DFT results

Q: What does PBEsol give for Ba2AlGaSi2H2 [Cm, monoclinic] (remark: doubtful)?
A: The average nearest-neighbor distance ⟨dNN⟩ is 2.130 Å and the mean Ga NN distance is 1.744 Å.

Task: estimate the PBEsol result for wurtzite InN [P63mc, hexagonal] (+1% [0001] uniaxial strain, lateral dimensions fixed).
Answer: average nearest-neighbor distance ⟨dNN⟩ 2.165 Å, min. In–1NN distance 2.165 Å and longest center-to-vertex distance in the In coordination polyhedron 2.176 Å

Task: estimate the PBEsol result for half-Heusler LiZnAs [F-43m, cubic] (-3% (001) biaxial strain, out-of-plane dimension fixed).
Answer: average nearest-neighbor distance ⟨dNN⟩ 2.496 Å, min. As–1NN distance 2.496 Å and longest center-to-vertex distance in the As coordination polyhedron 2.496 Å

Task: estimate the PBEsol result for LuNiC2 [Amm2, orthorhombic] (in the LaNiC2 lattice).
Answer: average nearest-neighbor distance ⟨dNN⟩ 1.857 Å and mean bond length between the Lu site and its 14 nearest neighbours 2.907 Å

Q: What does PBEsol give for Hf2ZrC3 [P-3m1] (on the lattice of Hf2TiC3)?
A: The average nearest-neighbor distance ⟨dNN⟩ is 2.251 Å and the mean bond length between the Zr site and its 6 nearest neighbours is 2.268 Å.

Q: What does r²SCAN give for TaTiC [R3m] (on the lattice of ZrTiC)?
A: The average nearest-neighbor distance ⟨dNN⟩ is 2.189 Å and the mean bond length between the Ta site and its 3 nearest neighbours is 2.210 Å.

Task: estimate the PBEsol result for AlGaN2 [R-3m, rhombohedral] (in the ScGaN2 lattice).
Answer: average nearest-neighbor distance ⟨dNN⟩ 2.162 Å and mean bond length between the Al site and its 6 nearest neighbours 2.147 Å

Q: What does PBEsol give for LaNi2Si2 [I4/mmm, tetragonal] (in the LaNi2P2 lattice)?
A: The average nearest-neighbor distance ⟨dNN⟩ is 2.439 Å and the mean bond length between the Si site and its 5 nearest neighbours is 2.323 Å.

Q: What does PBEsol give for zinc-blende GaAs [F-43m] (+4.5% biaxial strain in the (001) plane, other dimensions held)?
A: The average nearest-neighbor distance ⟨dNN⟩ is 2.526 Å, the min. As–1NN distance is 2.526 Å and the longest center-to-vertex distance in the As coordination polyhedron is 2.526 Å.

Q: What does PBEsol give for rock-salt NbC [Fm-3m, cubic] (+2.4% [110] uniaxial strain, lateral dimensions fixed)?
A: The average nearest-neighbor distance ⟨dNN⟩ is 2.225 Å, the min. C–1NN distance is 2.225 Å and the longest center-to-vertex distance in the C coordination polyhedron is 2.252 Å.

Q: What does PBEsol give for Ti2HfC3 [I4/mmm, tetragonal] (in the Ti2VC3 lattice)?
A: The average nearest-neighbor distance ⟨dNN⟩ is 2.058 Å and the mean bond length between the Hf site and its 6 nearest neighbours is 2.135 Å.

Q: What does PBEsol give for B2AsSb [R3m, rhombohedral] (+4.5% (11-20) biaxial strain, out-of-plane dimension fixed)?
A: The average nearest-neighbor distance ⟨dNN⟩ is 2.175 Å, the min. B–1NN distance is 2.132 Å and the longest center-to-vertex distance in the B coordination polyhedron is 2.377 Å.

Q: What does PBEsol give for TlYS2 [R-3m, rhombohedral] (in the KYS2 lattice)?
A: The average nearest-neighbor distance ⟨dNN⟩ is 2.839 Å and the mean bond length between the Tl site and its 6 nearest neighbours is 3.162 Å.

Task: estimate the PBEsol result for AlP [F-43m, cubic] (in the AlAs lattice).
Answer: average nearest-neighbor distance ⟨dNN⟩ 2.459 Å and mean bond length between the P site and its 4 nearest neighbours 2.459 Å

Q: What does PBEsol give for CaCd2As2 [P-3m1, trigonal] (in the CaZn2As2 lattice)?
A: The average nearest-neighbor distance ⟨dNN⟩ is 2.639 Å and the mean bond length between the Cd site and its 4 nearest neighbours is 2.635 Å.

Q: What does PBEsol give for wurtzite ZnO [P63mc] (+2% uniaxial strain along [0001], other dimensions held)?
A: The average nearest-neighbor distance ⟨dNN⟩ is 1.986 Å, the min. Zn–1NN distance is 1.986 Å and the longest center-to-vertex distance in the Zn coordination polyhedron is 1.994 Å.

Q: What does PBEsol give for wurtzite BP [P63mc] (+2.4% biaxial strain in the (11-20) plane, other dimensions held)?
A: The average nearest-neighbor distance ⟨dNN⟩ is 1.973 Å, the min. B–1NN distance is 1.973 Å and the longest center-to-vertex distance in the B coordination polyhedron is 2.018 Å.

Q: What does PBEsol give for SrAlSiH [P3m1, trigonal] (-2.25% (0001) biaxial strain, out-of-plane dimension fixed)?
A: The average nearest-neighbor distance ⟨dNN⟩ is 2.085 Å, the min. Al–1NN distance is 1.756 Å and the longest center-to-vertex distance in the Al coordination polyhedron is 1.756 Å.

Task: estimate the PBEsol result for RbBi2 [Fd-3m] (on the lattice of KBi2).
Answer: average nearest-neighbor distance ⟨dNN⟩ 3.517 Å and mean bond length between the Rb site and its 16 nearest neighbours 3.943 Å

Q: What does r²SCAN give for TiAgGa2 [P3m1, trigonal] (in the TiAgAl2 lattice)?
A: The average nearest-neighbor distance ⟨dNN⟩ is 2.796 Å and the mean bond length between the Ga site and its 12 nearest neighbours is 2.843 Å.